compound, system, theory, remark, impurity segregation energy with respect to a substitutional lattice site in bulk MoSi2 (negative if bound) [eV]
Mn substituting for Mo at the (112)[1-10] symmetric tilt grain boundary in C11b MoSi2, "substituting on the most open Mo site, one solute atom per 0.82 nm²", r2SCAN, not checked against measurements, 0.07